the aqueous cleavage of the Si-Si bond of Si(SiH3)3-SiH3 (a cluster model of silicon) by HF (3 further explicit waters, etchant at 1 mol/L, associative path) was studied in ωB97M-V/C-PCM//B3LYP-D4 (remark: this method missed its lab check; the change with temperature is unreliable), where its lg(k/s⁻¹) per bond from Eyring theory at 80 °C and c(etchant) = 1 mol/L equals -12.0.
Within DFT (PBEsol), an ordered alloy with Zn substituting for 1 of 8 Ga atoms in GaAs in No. 216 (neutral Ga7ZnAs8 cell of symmetry F-43m, in tension along [111], other stresses relaxed) is found to have a true stress in tension at 1% strain of 1.03 GPa, a true stress in tension at 2.5% strain of 2.59 GPa, a true stress in tension at 5% strain of 5.13 GPa, a true stress in tension at 7.5% strain of 7.54 GPa, a true stress in tension at 10% strain of 9.75 GPa and a true stress in tension at 12.5% strain of 11.5 GPa.
Within r2SCAN ΔSCF, an O atom (neighbours Ga at 1.83 Å (which has 4 O), Zn at 1.90 Å (3 O), In at 2.08 Å (6 O); 2.93 Å from the defect) at an O vacancy (charge 0; the missing O was bonded to 2 Ga and 2 Zn; nearest metals Ga at 1.5 Å, Ga at 1.6 Å, Zn at 2.5 Å, Zn at 3.3 Å and Zn at 3.6 Å) in reduced-density amorphous InGaZnO4 (ρ = 5.24 g cm⁻³) (remark: not checked against measurements; a learned potential made the glass) is found to have an O 1s core-level binding energy shift relative to the O average in the defect-free film of -0.57 eV.
the gas-phase silylation Pt(CH3)3Cp + Si2H6 → Pt(SiH3)(CH3)2Cp + SiH3CH3 was studied in transition-state theory with Eckart tunneling on ωB97M-V//ωB97X-D3(BJ) (remark: not checked against measurements; part of the path wasn't followed, so the barrier may be higher), where its log10 P_rxn (per collision, T = 100 °C, high-pressure limit) equals -26.8, its log10 P_rxn (per collision, T = 200 °C, high-pressure limit) equals -22.6, its log10 P_rxn (per collision, T = 300 °C, high-pressure limit) equals -19.8 and its log10 P_rxn (per collision, T = 400 °C, high-pressure limit) equals -17.8.